DFT results

At the DFT-PBEsol level, TiNi₂Pd [#123] shows an elastic Debye temperature of 484.6 K. At the DFT-PBEsol level, KIrO₂ [#164] shows an elastic Debye temperature of 349.2 K. At the DFT-PBEsol level, AlB₄N₅ [#82] shows an elastic Debye temperature of 1529 K. At the DFT (r2SCAN) level, CdSnTe₂ [#123] shows an elastic Debye temperature of 204.6 K. According to DFT-PBEsol, CsIrS₂ [#160] has an elastic Debye temperature of 282.0 K. At the DFT (r2SCAN) level, cupric molybdate-III (remark: not the ground state) shows an elastic Debye temperature of 457.6 K. According to DFT (r2SCAN), Rb₂Sb₂TeSe₃ [#1] has an elastic Debye temperature of 112.8 K. At the DFT (r2SCAN) level, KHg2F5 [Immm] shows an elastic Debye temperature of 214.2 K. According to DFT-PBEsol, Hf₂ZrPd₄Ge₂Si₂ [#71] (on the lattice of Hf2ZrNi4Ge2Si2) has an elastic Debye temperature of 459.9 K. At the DFT-PBEsol level, ThBi [#194] shows an elastic Debye temperature of 159.6 K. At the DFT-PBEsol level, SrN₆ [#70] shows an elastic Debye temperature of 348.8 K. According to DFT-PBEsol, In₂BiS [#123] has an elastic Debye temperature of 203.7 K. According to DFT-PBEsol, InGa₂Al₃N₆ [#156] has an elastic Debye temperature of 646.1 K. According to MEAM (force field), TiNiAl₆ [#12] (C2/m order with 83% unlike pairs) (remark: doubtful: it relaxed to a cell whose proportions differ from the given one's by over 8%) has an elastic Debye temperature of 450.2 K. At the DFT-PBEsol level, Pt3Al5 [Cmmm] shows an elastic Debye temperature of 315.4 K. At the DFT (r2SCAN) level, BaHfAs2O8 [P-3m1] shows an elastic Debye temperature of 364.9 K. At the DFT-PBEsol level, LiGeNO [#59] shows an elastic Debye temperature of 740.2 K. At the DFT-PBEsol level, BaPb [P-1] (remark: doubtful: it relaxed to a cell whose proportions differ from the given one's by over 8%) shows an elastic Debye temperature of 147.0 K. According to DFT-PBEsol, Y₂PtZn [#123] (on the lattice of Y2NiZn) has an elastic Debye temperature of 273.5 K. According to PET-OMAD-S (machine-learned potential), GaAlBSb₃ [#8] has an elastic Debye temperature of 284.6 K. According to DFT (r2SCAN), BaIn₂ [#74] has an elastic Debye temperature of 206.7 K. According to DFT (r2SCAN), W₂ZnC [#166] has an elastic Debye temperature of 343.7 K. According to DFT-PBEsol, RhInCu2 [Pmm2] has an elastic Debye temperature of 322.8 K. At the PET-OMat-S (machine-learned potential) level, Ge₅Si₃C₆ [#8] shows an elastic Debye temperature of 654.8 K. According to DFT-PBEsol, RbPH [#1] (on the lattice of CsPH) has an elastic Debye temperature of 145.7 K. According to PET-OMat-S (machine-learned potential), Ag7Ni2 [Fmmm] has an elastic Debye temperature of 228.4 K. According to DFT-PBEsol, Cd₄MnS₄Se [#82] (spins ferromagnetic) has an elastic Debye temperature of 215.3 K. At the DFT (r2SCAN) level, Ba3SiO [Imma] shows an elastic Debye temperature of 187.6 K. At the DFT (r2SCAN) level, La₂Pd₂AlInGa₄ [#25] shows an elastic Debye temperature of 284.1 K. According to DFT-PBEsol, Ni2AuAgSn4 [P2/m] has an elastic Debye temperature of 249.5 K. According to DFT-PBEsol, Nb₂Ga [#139] has an elastic Debye temperature of 375.2 K. At the DFT (r2SCAN) level, V₁₁Ni [#71] shows an elastic Debye temperature of 382.3 K.